First-principles data

r2SCAN+SOC gives a Hg atom occupying a Zn lattice site (Hg_{Zn}) in VNi2Zn (P4/mmm) (1 in 8) a substitution energy of 1.29 eV.
GGA-PBEsol predicts that a Fe atom occupying a Mn lattice site (Fe_{Mn}) in MnPd3Al4 (P4/mmm) (1 in 4) has a substitution energy of -0.38 eV.
r2SCAN+SOC predicts that a Mg atom occupying a Cu lattice site (Mg_{Cu}) in Sr2CuO3 (Immm) (1 in 5) (remark: doubtful: it includes the strain energy of another functional's geometry) has a substitution energy of -2.65 eV.
MACE-MPA-0 (machine-learned potential) gives C substituting for P in Ga3Al3N4P2 (P-4m2) (1 in 8) a substitution energy of 0.98 eV.